Computed values

## adsorbate-free CoSi2(111) cut to expose an intact Si-Co-Si sandwich layer, I atom (bonded to Co and Si of the surface) of reacted TiI4 (split into I3Ti (on Co and Si) and I (on Co and Si)), coverage = 0.91/nm2
r2SCAN+rVV10 results
remark: other products may be lower
I–Co(surf) bond length: 2.66 Å
I–Si(surf) bond length: 2.66 Å
height relative to the topmost heavy atom of the surface before adsorption: 2.0 Å